Computed values

At the r²SCAN level, a freestanding (110) thin film (t = 1.06 nm) of cubic Al1 Ir1 (space group Pm-3m, No. 221) (5 atomic layers, with 7.9 O atoms/nm² adsorbed in an ordered layer on the top face) (remark: not checked against measurements) shows a surface binding energy per adsorbed O atom with respect to ½ O2 (negative if favourable, not ZPE-corrected) of -3.10 eV.
According to rev-vdW-DF2, solid C12H28GeO4 (SMILES CC(C)[O][Ge]([O]C(C)C)([O]C(C)C)[O]C(C)C) (molecular crystal, space group I41/a, 2 formula units per primitive cell) has a mean bond length ⟨d(Ge–O)⟩ of 1.773 Å, a minimum intermolecular O–H distance of 2.58 Å, a shortest nonbonded H...H distance between molecules of 2.34 Å and a minimum intermolecular C–H distance of 2.96 Å.
According to DD-r2SCAN, an Ag_Ge center in Ge-I (net spin 2 μB at charge -1 and 1 μB at charge -2) (remark: the spin is unsure; such barriers missed their lab check, and real ones can be far lower) has a Marcus barrier height for electron trapping at the defect with charge -1 of 0.05 eV and a Marcus activation energy for hole capture by the defect in charge state -2 of 0.79 eV.
At the PBEsol + Landauer transport level, the D023 Al3Zr(114) / 7.7 F atoms per nm² / D023 Al3Zr(114) junction (listed from the bottom up, close-packed rows parallel, the two leads aligned) (remark: the same calculation in r2SCAN missed its lab check on sharp joins of pure metals; an idealized interface) shows an areal resistance of 2.84 fΩ m², a mean electron reflection probability of 52.3 % and a conductance per area from the Landauer formula of 0.1845 ×10¹⁵ S/m².